Q: What does BEEF-vdW, on RPBE's structures give for the (0001) surface plane of TiInB (P-3m1)?
A: The adsorption energy of CO by BEEF-vdW is -0.05 eV.

Task: estimate the BEEF-vdW, on RPBE's structures result for the (100) surface plane of CsRuIr3As4 (Pma2) (slab: large) (remark: relaxed again to a volume 9% larger than its try's).
Answer: adsorption energy of CO by BEEF-vdW -0.22 eV